Simulation summary

Crystal & Symmetry & Functional & Remark & Enthalpy of mixing ΔH$_{mix}$ from the P1 end members Cs$_{2}$Bi$_{2}$O$_{5}$ and Rb$_{2}$Bi$_{2}$O$_{5}$ [meV per atom] \\
\hline
triclinic CsRbBi$_{2}$O$_{5}$ & P1 & HSE06 & doubtful: it includes the strain energy of another functional's geometry & 9.359 \\